Calculated properties

Crystal	Space group	Case	Functional	Remark	Result
W(110)/amorphous Al₂O₃/W(110) with an excess of 6.2 O atoms nm⁻²	-	O atom (bonded to 3 Al at 1.75 to 1.80 Å; 2.4 Å from the defect's centre; 3.4 Å into the amorphous Al2O3 from the electrode's outer plane) at F on O's site (1.8 Å into the amorphous Al2O3 from the electrode's outer plane) in a stack	LAK ΔSCF on r2SCAN geometries	atoms' shifts narrowly missed their lab check; one small model of the interface; the stack has a lower, rebuilt form; includes a wider rearrangement of the stack; atoms move off their sites; the shift's zero is unsure by a few tenths of an eV	O 1s XPS chemical shift from the mean binding energy 3–5.5 Å from the metal electrode in defect-free amorphous Al₂O₃ -0.51 eV
amorphous In-Ga oxide (In:Ga = 1:5)	-	O atom (of a hydroxyl; neighbours Ga at 1.98 Å (which has 6 O), In at 2.23 Å (7 O); H at 0.964 Å; 0.96 Å from the defect) at interstitial H (charge -1; as a hydroxyl; nearest metals Ga at 2.6 Å, In at 2.7 Å, Ga at 2.8 Å, Ga at 3.1 Å and Ga at 3.2 Å)	LAK ΔSCF on r2SCAN geometries	a learned potential made the glass; metals trap two of the electrons, and in HSE06 such forms are almost never as stable as charge +1; includes a lasting rearrangement of the glass; without the cell's charged background, about 0.2 eV higher per unit of positive charge	O 1s core-level shift (CLS) from the mean O binding energy in the pristine film 0.80 eV
non-crystalline In-Ga oxide of metal composition In:Ga = 3:1	-	O atom (neighbours In at 1.99 Å (which has 4 O), In at 2.08 Å (6 O), In at 2.11 Å (4 O); 3.26 Å from the defect) at an O vacancy with one H 3.2 Å away (charge -1; as H on metal; the missing O was bonded to 4 In; the metals nearest to the vacant site are In at 1.8 Å, In at 1.8 Å, In at 2.4 Å, In at 3.8 Å and In at 3.8 Å)	r2SCAN ΔSCF	not checked against measurements; a learned potential made the glass; metals trap two of the electrons, and in HSE06 such forms are almost never as stable as charge +1; without the cell's charged background, about 0.2 eV higher per unit of positive charge	O 1s core-level shift (CLS) from the mean O binding energy in the pristine film -0.78 eV
non-crystalline In-Zn oxide of metal composition In:Zn = 5:1	-	O atom (neighbours Zn at 1.88 Å (which has 4 O), In at 2.02 Å (5 O), In at 2.08 Å (6 O); 3.49 Å from the defect) at an O vacancy (charge +2; the missing O was bonded to 4 In; nearest metals In at 2.3 Å, In at 2.7 Å, In at 2.7 Å, In at 2.9 Å and In at 3.5 Å)	r2SCAN ΔSCF	not checked against measurements; a learned potential made the glass; includes a lasting rearrangement of the glass; without the cell's charged background, about 0.2 eV higher per unit of positive charge	O 1s core-level shift (CLS) from the mean O binding energy in the pristine film -0.06 eV
non-crystalline In-Zn oxide of metal composition In:Zn = 1:2	-	O atom (neighbours Zn at 1.94 Å (which has 4 O), Zn at 1.97 Å (4 O), Zn at 2.00 Å (4 O), In at 2.19 Å (4 O); 3.15 Å from the defect) at an O vacancy (charge 0; the missing O was bonded to 1 In and 3 Zn; nearest metals Zn at 1.6 Å, In at 1.6 Å, Zn at 2.2 Å, Zn at 2.8 Å and In at 3.3 Å)	HSE06 ΔSCF on r2SCAN geometries	not checked against measurements; a learned potential made the glass; it may ionize in a larger cell	O 1s core-level shift (CLS) from the mean O binding energy in the pristine film -0.28 eV
fluorinated bixbyite Y₂O₃(111) at a bridging F coverage of 3.1 nm⁻²	-	O atom (in C5H7O2; bonded to C, and to Y of the surface) of reacted acetylacetone (enol) (split into C5H7O2 (on Y) and H (on O)), at a coverage of 0.52/nm²	r2SCAN ΔSCF on r2SCAN+rVV10 geometries	not checked against measurements; other products may be lower	O 1s binding energy shift relative to O bonded to C in gas-phase acetylacetone -0.96 eV; initial-state part of the O 1s shift (relative to O bonded to C in gaseous Hacac) 0.23 eV; final-state (screening) contribution to the O 1s core-level binding-energy shift relative to O bonded to C in gaseous Hacac -1.19 eV
amorphous In-Ga-Zn oxide (In:Ga:Zn = 1:4:1)	-	O atom (neighbours Ga at 1.86 Å (which has 5 O), Ga at 1.87 Å (5 O), Ga at 1.94 Å (5 O); 2.64 Å from the defect) at an O vacancy (charge 0; the missing O was bonded to 1 In, 1 Ga and 1 Zn; nearest metals In at 2.3 Å, Zn at 2.3 Å, Ga at 2.6 Å, Ga at 2.6 Å and Zn at 3.2 Å)	HSE06 ΔSCF on r2SCAN geometries	not checked against measurements; a learned potential made the glass; it may ionize in a larger cell; includes a lasting rearrangement of the glass	O 1s core-level shift (CLS) from the mean O binding energy in the pristine film -0.76 eV
aminated monoclinic HfO2(001), with 3.8 bridging NH2 and 3.8 bridging OH per nm²	-	O atom (in HO2; bonded to H and O; donating an H bond to O) of reacted O3 (split into HO2 (with H from the slab, on Hf) and H2NO (with NH2 from the slab, with no bond to the surface)), coverage 0.95 per nm²	r2SCAN ΔSCF on r2SCAN+rVV10 geometries	not checked against measurements; the surface is metastable, as it has a lower form; other products may be lower; less sure, as electrons probably drifted into a level that the hole pulls down	O 1s binding energy shift referenced to O bonded to 2 O in the free O₃ molecule -9.92 eV; ΔBE_fs(O 1s) relative to O bonded to 2 O in gas-phase O₃ -2.66 eV
HfZrO4	Pc	Ga on Hf's site next to Y on Zr's site, polar orthorhombic phase, Hf and Zr in alternate (001) planes, charge 0, atom: O with 1 O at 1.50 Å, 1 Ga at 1.94 Å and 1 Zr at 2.32 Å, 1.9 Å from the defect	r2SCAN ΔSCF	such values missed their lab check	O 1s binding energy shift with respect to the corresponding site in the pristine bulk 2.64 eV; O 1s core-level shift with respect to the site-averaged pristine bulk value 2.42 eV; initial-state O 1s binding-energy shift with respect to the corresponding site in the pristine crystal 2.66 eV; core-hole screening component of the oxygen 1s XPS chemical shift vs. the same crystallographic site in the defect-free crystal -0.02 eV
bare Pt(111)	-	O atom (in O2; bonded to O, and to 2 Pt of the surface) of reacted O3 (split into O2 (on Pt) and O (on Pt)), coverage 0.94 per nm²	RPBE ΔSCF on r2SCAN+rVV10 geometries	not checked against measurements; other products may be lower	core-level O 1s binding-energy shift (relative to O bonded to 2 O in gaseous O3, after adding the adsorbate-free surface's work function) -10.06 eV
pristine In₀.₅Ga₀.₅As(110)	-	O atom (in OH; bonded to H, and to Ga of the surface; accepting an H bond from O) of reacted H2O2 (split into OH (on As) and OH (on Ga)), at a coverage of 0.69/nm²	r2SCAN ΔSCF on r2SCAN+rVV10 geometries	not checked against measurements; the alloy is an ordered stand-in; other products may be lower	O 1s BE shift (ref. O bound to H and O in H₂O₂ gas) -5.23 eV; initial-state contribution to the O 1s XPS shift relative to O bonded to H and O in the isolated H₂O₂ molecule -2.07 eV; final-state contribution to the O 1s core-level shift vs. gas-phase H₂O₂ O bonded to H and O -3.16 eV
hydroxylated hexagonal La2O3(0001), with 10.0 OH per nm²	-	surface O atom (bonded to H and 2 La, and to Al of the adsorbate; donating an H bond to O; 0.2 Å above the adsorbate-free surface's top heavy atom) beside the adsorbed product of the step O-H* + AlEt3 → O-AlEt2* + C2H6, coverage 0.83 per nm²	PBEsol ΔSCF on r2SCAN+rVV10 geometries	its lab check passed, but had no case like this; one of several forms of this termination; the surface is metastable, as it has a lower form; the substrate's O line converged slowly; the product may have lower forms; a little less sure, as it converged slowly	O 1s CLS relative to the substrate component 2.71 eV
hydroxylated monoclinic ZrO₂(1̄11) surface (4.5 bridging OH/nm²)	-	O atom (bonded to S, and to Zr of the surface) of intact adsorbed MeSO3H, at a coverage of 0.75/nm²	r2SCAN ΔSCF on r2SCAN+rVV10 geometries	not checked against measurements; at best metastable, as a reacted form is lower; a bond of the surface opens	O 1s binding energy shift relative to O bonded to S in gas-phase methanesulfonic acid -1.26 eV; initial-state part of the O 1s shift (relative to O bonded to S in gaseous MeSO3H) 0.31 eV; final-state (screening) part of the O 1s shift (relative to O bonded to S in gaseous MeSO3H) -1.57 eV
monoclinic HfO₂(001) slab confined between the (001) faces of two Ti₃AlC electrodes	-	O atom (bonded to 3 Hf at 1.98 to 2.13 Å; 3.4 Å from the defect's centre; 4.3 Å into the monoclinic HfO2(001) from the electrode's outer plane) at Nb on Hf's site (2.2 Å into the monoclinic HfO2(001) from the electrode's outer plane) in a stack	LAK ΔSCF on r2SCAN geometries	atoms' shifts narrowly missed their lab check; one small model of the interface; the stack's own moments are left out	O 1s CLS vs. the same atom with the defect absent -0.81 eV
amorphous In-Ga-Zn-O (In:Ga:Zn = 4:1:1)	-	O atom (neighbours Ga at 1.88 Å (which has 4 O), Ga at 1.98 Å (4 O), Zn at 2.10 Å (4 O), In at 2.18 Å (5 O); 2.41 Å from the defect) at an O vacancy holding one H (charge +1; as H on metal; the missing O was bonded to 2 In, 1 Ga and 1 Zn; nearest metals Ga at 1.6 Å, Zn at 2.1 Å, In at 2.4 Å, In at 2.5 Å and Ga at 3.2 Å)	r2SCAN ΔSCF	not checked against measurements; a learned potential made the glass; without the cell's charged background, about 0.2 eV higher per unit of positive charge	O 1s core-level shift (CLS) from the mean O binding energy in the pristine film 1.20 eV
nitrided SiO2 on 4H-SiC(11-20)	-	O atom (bonded to 2 Si at 1.64 Å with an angle of 123°; 5.3 Å from the defect's centre; 3.8 Å into the amorphous SiO2 from the interface) at interstitial H (charge +1; at the interface) in a stack	HSE06 ΔSCF	atoms' shifts narrowly missed their lab check; one small model of the interface	O 1s CLS vs. the same atom with the defect absent 0.36 eV